Computed values

At the DFT-PBEsol level, TaZrC2 (space group P-3m1) shows an electronic density of states near the Fermi level (within about 0.4 eV) of 0.258 states/eV per atom.

At the DFT-r2SCAN level, Nb4NaO5F (space group P4/mmm) (under biaxial strain of -2% in the (001) plane) shows an electronic density of states near the Fermi level (within about 0.4 eV) of 0.205 states/eV per atom, a strain energy per atom of 18.10 meV per atom and an average in-plane stress (tensile positive) of -11.39 GPa.

According to DFT-PBEsol, Si2CGe (space group Cm) (under biaxial strain of +2.4% in the (010) plane) has an electronic density of states near the Fermi level (within about 0.4 eV) of 0.233 states/eV per atom.

At the TPSS level, cadmium sulfide (CdS) (space group P-6m2) shows an electronic density of states near the Fermi level (within about 0.4 eV) of 0.140 states/eV per atom.